Calculated properties

Crystal, Space group, Functional, Remark, Result
Sn2Hf3SSe9, "P3m1, #156", rVV10, without LO-TO splitting, highest zone-center phonon 279 cm⁻¹
In6P2As3Sb, "P-4m2, #115", r2SCAN+D3(BJ)-ATM+SOC, -, formation energy -0.3 eV per atom